DFT results

r²SCAN+rVV10 gives Rb2CuCl4 (rubidium tetrachlorocuprate) (Cmce, No. 64) a Cu local moment of 0.59 μB.
r²SCAN+rVV10 gives RbCuCdS2 (Cmme, No. 67) a rubidium electric field gradient (V_zz) of 3.08 ×10²¹ V/m², a η_Q(Rb) of 0.58, a Rb quadrupolar coupling constant C_Q (absolute value) of 9.94 MHz, a highest ν_NQR(Rb) of 5.24 MHz, a copper electric field gradient (V_zz) of -11.3 ×10²¹ V/m² and a η_Q(Cu) of 0.32.